| Crystal | Case | Method | Remark | Vibrational frequency in the harmonic approximation [cm-1] | Harmonic frequency of the deuterated isotopologue (D replacing H) [cm-1] |
|---|---|---|---|---|---|
| SiO$_2$ (amorphous, surface OH: 4.1 nm⁻²) | band of the O-H stretch of hydrogen-bonded OH bonded to Si (the lower in wavenumber of 2 such; one mode per cell) at the reacting site before the step O-H* + O-MoCl4* → (O)2MoCl3* + HCl (earlier: MoCl5 binds at O-H and loses Cl as HCl), 1.5 nm² cell | r²SCAN+rVV10 | such values missed their lab check in r2SCAN+rVV10; one small patch, and a learned potential made the glass | 3585 | 2611 |